Computed values

near-interface Si dangling bond with two Si neighbours and one O neighbour in La:HfO2/SiO2/Si(001), 0.4 Å into the Si from interface 4, the lower (001) face of Si against SiO2, total charge 0, reaction: Si• + H2 → Si-H + H by HISS (remark: one path at one site in one model; the released atom ends up bonded, not free; the same calculation in HSE06 missed its lab check) => forward barrier 1.04 eV, reverse barrier 1.73 eV, reaction energy (final less initial state) -0.69 eV
regular near-interface C-C bond in SiO2/polar-face 4H-SiC (model 4), 1.1 Å into the 4H-SiC from interface 1, the Si face, (0001), of 4H-SiC against SiO2, total charge 0, reaction: C-C + H2 → C-H + H-C by RPBE (remark: one path at one site in one model; not checked against measurements) => forward barrier 3.33 eV, reverse barrier 3.36 eV, reaction energy (final less initial state) -0.04 eV
an O dangling bond (backed by one Si) near the interface of SiO2 on Si0.75Ge0.25(001) strained to Si, 5.3 Å into the amorphous SiO2 from interface 1, total charge 0, reaction: O-H + H′2 → O-H′ + HH′ by HISS (remark: one path at one site in one model; the reactants have a lower arrangement; the same calculation in HSE06 missed its lab check) => forward barrier 3.02 eV
near-interface V_O at Si(001)/SiO2, interface model 2, 0.3 Å into the amorphous SiO2 from interface 1, total charge 0, reaction: Si-Si + H2O → Si-OH + H-Si by r2SCAN+rVV10 (remark: one path at one site in one model; the bonds that change differ from those named; not checked against measurements) => forward barrier 0.22 eV, reverse barrier 1.80 eV, reaction energy (final less initial state) -1.58 eV
an O vacancy near the interface of amorphous SiO2 on amorphous InGaZnO4 (model 2), 0.5 Å into the amorphous InGaZnO4 from interface 2, total charge +1, reaction: H in the O vacancy → the vacancy + H on a nearby anion by HISS (remark: one path at one site in one model; may include a change elsewhere in the stack; not checked against measurements) => forward barrier 1.27 eV, reverse barrier 0.50 eV, reaction energy (final less initial state) 0.77 eV
•Si≡N3 defect near the interface of Si3N4 on polar-face GaN, 5.1 Å into the amorphous Si3N4 from interface 2, the N face, (000-1), of GaN against Si3N4, total charge 0, reaction: Si• + HF → Si-F + H by HISS (remark: one path at one site in one model; the start was held apart, and is no minimum; a higher saddle may be missing; more than one step, with one saddle converged; the path dips below its start; not checked against measurements) => forward barrier 0.39 eV
regular O atom near the a-Al2O3/a-InGaZn4O7 interface, 6.7 Å into the amorphous InGaZn4O7 from interface 2, total charge +1, reaction: O-H → H on another O, sought towards the channel's middle by hybrid DFT (HSE06) (remark: one path at one site in one model; not checked against measurements) => forward barrier 0.80 eV